Simulation summary

Within harmonic transition-state theory on r2SCAN+rVV10//rev-vdW-DF2, the reaction Mo(Cp)* + O* → Mo* + cyclo[CH(O)CHCHCHCH]* on Mo(321) (remark: the same calculation in rev-vdW-DF2 missed its lab check on barriers; only an estimate, as no saddle converged) is found to have a log10 of the forward rate constant in s⁻¹ (200 °C, per site at unit coverages) of -14.9, a log10 of the forward rate constant in s⁻¹ (300 °C, per site at unit coverages) of -9.8, a log10 of the forward rate constant in s⁻¹ (400 °C, per site at unit coverages) of -6.3 and a log10 of the backward rate constant in s⁻¹ (300 °C, per site at unit coverages) of 7.6.

Within HSE06 ΔSCF on r2SCAN+rVV10 geometries, an N atom (in C11H24N3Zr; bonded to H, 2 C and Zr) of reacted ZrCp(NMe2)3 (turned into C11H24N3Zr (with H from the slab, on O)) on Si(100)-(2×1) slab with one OH at the same end of every dimer in a row and one H at the opposite end (coverage 0.85 per nm²) (remark: its lab check passed, but had no case like this; other products may be lower) is found to have a core-level N 1s binding energy (from the vacuum level of the adsorbate-free surface, calibrated to one measured line) of 404.79 eV.

Within HSE06 (partly with r2SCAN force constants) + T-matrix and Boltzmann transport, a Bi_C center in diamond (C) (charge +1, no free-carrier scattering, 1e20 defects/cm³) (remark: the same calculation in r2SCAN missed its lab check on dopants that give free carriers; from a small supercell, whose images affect the defect strongly) is found to have a lattice thermal conductivity at 200 K of 472 W/(m K), a lattice thermal conductivity at 400 K of 443 W/(m K) and a lattice thermal conductivity at 600 K of 418 W/(m K).

Within DFT-r2SCAN, polar o-phase Hf0.5Zr0.5O2 (Pca2_1) doped with Al on 6.25% of cation sites, with 1.56% of the O sites vacant for charge compensation and a further 1.56% vacant uncompensated (stress-free, one quasi-random Hf15Zr15Al2O62 cell, single domain, axis 1 the long one and 3 along the polarization as counted from fluorite) (remark: not checked against measurements) is found to have an elastic constant C44 of 73 GPa, an elastic constant C55 of 58 GPa and an elastic constant C66 of 102 GPa.

the gas-phase dissociation HfCpBr → HfCp + Br was studied in PBE0-D3(BJ)//ωB97X-D3(BJ) (remark: not checked against measurements; a ground state's spin is unsure), where its bond dissociation energy at 0 K equals 4.82 eV.

[Sb(C6H4O2)(OH)2]⁻(aq) (seesaw, singlet, ligand bound by 2 phenolic O; ligand, in any protonation state: catecholate) was studied in B3LYP-D4/C-PCM with 12 explicit outer waters, where its mean bond length from Sb to the ligand's phenolic O equals 2.191 Å, its mean bond length from Sb to hydroxide equals 2.067 Å, its number of hydrogen bonds donated to the outer waters equals 2 and its number of hydrogen bonds accepted from the outer waters equals 7.

the gas-phase dissociative electron attachment e⁻ + AlMe3 → AlMe2 + CH3⁻ was studied in B2GP-PLYP-D3(BJ)//ωB97X-D3(BJ) (remark: not checked against measurements), where its thermochemical threshold energy at 0 K equals 3.49 eV.

Within a mean-field microkinetic model on rev-vdW-DF2 (worse than guessing on published processes), thermal atomic layer deposition of rhodium from [Rh(acac)(cod)] and Si2H6 on the Rh(111) surface (doses: 10 Pa for 2 s then 100 Pa for 10 s, with 5 s purges, acac: acetylacetonate, cod: 1,5-cyclooctadiene) (remark: this model missed its lab check; the model has no sink for the precursor's carbon, so any that stays limits growth; no growth of Rh, with solid Rh3Si4 favoured; that may be false, as this functional puts deposition too far uphill) is found to have a net Rh growth per cycle (100 °C) of 0.00 atoms/nm² and a net Rh growth per cycle (200 °C) of 0.00 atoms/nm².

Within PBE0-D3(BJ)//ωB97X-D3(BJ), non-resonant production of the fragment ion pair Lu⁺ + OH⁻ by electron impact on gaseous Lu(OH) (remark: not checked against measurements) is found to have a thermochemical threshold energy at 0 K of 9.81 eV.

The reaction HfCl4 → HfCl3* + Cl* (dissociative adsorption) on clean (-111) facet of monoclinic HfO2 (1.31 nm² cell) was studied in HSE06-D3(BJ)//r2SCAN+rVV10 (remark: not checked against measurements), where its adsorption energy before reaction (negative if bound) equals -3.72 eV and its reaction energy (from the separated reactants to the product) equals -3.40 eV.

Within HISS, a regular Al-O bond near the interface of amorphous Al2O3 on bixbyite In2O3(001) (2.0 Å into the amorphous Al2O3 from interface 2, total charge 0, reaction: Al-O + H2 → Al-H + H-O) (remark: one path at one site in one model; may include a change elsewhere in the stack; not checked against measurements) is found to have an energy of the initial state relative to the neutral site alone and H2 in the gas of 1.91 eV, an energy of the transition state relative to the neutral site alone and H2 in the gas of 2.37 eV and an energy of the final state relative to the neutral site alone and H2 in the gas of 1.68 eV.

An O atom (neighbours Ga at 1.83 Å (which has 4 O), Zn at 1.99 Å (4 O), Zn at 2.08 Å (5 O), Ga at 2.21 Å (5 O)) in amorphous In-Ga-Zn oxide (In:Ga:Zn = 1:3:6) (defect-free, quenched sample 2) was studied in DFT-r2SCAN (remark: not checked against measurements; a learned potential made the glass), where its initial-state O 1s binding-energy shift (relative to its element's mean in the defect-free film) equals 0.17 eV.